Within rev-vdW-DF2, the band of the C-H stretch of CH2 bonded to C and N (the lower in wavenumber of 2 such; one mode per cell) at the reacting site after the step O-H* + SiMe3(NEt2) → O-SiMe2(NEt2)* + CH4 on hydroxylated α-cristobalite SiO2(101) (single silanols, 4.9 OH/nm²) (1.6 nm² cell) (remark: not checked against measurements; the product may have lower forms) is found to have an infrared intensity per cell for polarization perpendicular to the surface of 7.5 km/mol. Within rev-vdW-DF2, the band of the antisymmetric deformation of CH3 bonded to three Ru (4 modes per cell) at the reacting site before the step AlMe2* → AlMe* + Me* (earlier: AlMe3 monomer dissociates at its bond to Me) on bare Ru(0001) (1.0 nm² cell) (remark: not checked against measurements; one Me had left the Al atom beforehand, which the equation doesn't show; other bonds also changed, which the equation doesn't show) is found to have an infrared intensity per cell for polarization perpendicular to the surface of 0.0 km/mol. Within DFT (PBEsol), the band of the symmetric Si-H stretch of SiH2 bonded to Cl and Ge (one mode per cell) at the reacting site after the step SiH2Cl2(g) → SiH2Cl* + Cl* (at the two atoms of one dimer (bare Si and bare Ge)) on otherwise H-covered Si(001)-2×1 (2.4 nm² cell) (remark: not checked against measurements; the product may have lower forms) is found to have an infrared intensity per cell for polarization perpendicular to the surface of 0.4 km/mol. The band of the antisymmetric N-H stretch of NH2 bonded to Si (one mode per cell) at the reacting site after the step Ru(chd)(CO)3 → Ru(chd)(CO)2* + CO (chd = 1,3-cyclohexadiene) on NH2/NH-terminated β-Si3N4(0001) (6.0 NH2 nm⁻², 6.0 NH nm⁻²) (1.5 nm² cell) was studied in rev-vdW-DF2 (remark: not checked against measurements; the product may have lower forms), where its infrared intensity per cell for polarization perpendicular to the surface equals 0.5 km/mol.